Computed values

crystal, space group, theory, remark, lowest photon energy with direct absorption coefficient α_dir ≥ 1 μm⁻¹ [eV], calculated absorption edge offset above Eg [eV], lowest photon energy with direct absorption coefficient α_dir ≥ 10 μm⁻¹ [eV], absorption coefficient at 589 nm from direct transitions [per μm], theoretical maximum power conversion efficiency of a 0.5 μm thick solar cell from direct absorption [%]
PbP6N12H4, "Fmm2, #42", r2SCAN shifted to the HSE06 gap + SOC, -, 4.32, 0.11, 5.13, 0.00, 0.0
C18H16ClNO, P21, r2SCAN+rVV10 shifted to the HSE06 gap, -, 4.33, 0.16, 4.42, 0.00, 0.0
SrAt2·2H2O, C2/c, r2SCAN shifted to the HSE06 gap, -, 3.20, 0.22, 4.45, 0.00, 2.5
Sr3LuFeO6, R-3c, r2SCAN+U shifted to the HSE06 gap, -, 3.69, 0.27, 4.08, 0.00, 0.8
MnPmCsBr6, "P312, #149", r2SCAN+U+rVV10 shifted to the HSE06 gap, 4f levels left out, 4.81, 0.15, 5.55, 0.00, 0.0
Ti2ZrSr3O9, "P-3m1, #164", r2SCAN shifted to the HSE06 gap, -, 4.11, 0.39, 4.43, 0.00, 0.0
AlSO5H, "C2/c, #15", r2SCAN shifted to the HSE06 gap, -, 8.89, 0.78, 9.98, 0.00, 0.0
C7H4BrN, "P21/c, #14", r2SCAN+rVV10 shifted to the HSE06 gap, -, 4.57, 0.08, 4.66, 0.00, 0.0
ZrAgRbCl6, "P-31c, #163", r2SCAN+rVV10 shifted to the HSE06 gap, -, 3.84, 0.00, 3.96, 0.00, 0.2
hexagonal perovskite Ti4La4BaO15, -, r2SCAN shifted to the HSE06 gap, -, 4.26, 0.03, 4.53, 0.00, 0.0
NdSeCl, Pnma, r2SCAN+rVV10 shifted to the HSE06 gap, 4f levels left out, 3.19, 0.17, 3.60, 0.00, 2.6
TmSI, "Pmmn, #59", r2SCAN+rVV10 shifted to the HSE06 gap, 4f levels left out, 3.84, 0.38, 4.04, 0.00, 0.2